DFT results

formula  space group  case  method  remark  lowest zone-center optical phonon frequency (negative if imaginary) [1/cm]
triclinic CuC2N2O2  P-1, no. 2  -  r²SCAN+D3(BJ)  not the ground state  101.0
cubic IrAgCuAl  F-43m, no. 216  using the IrPdCuAl cell parameters  SOGGA11  -  137.9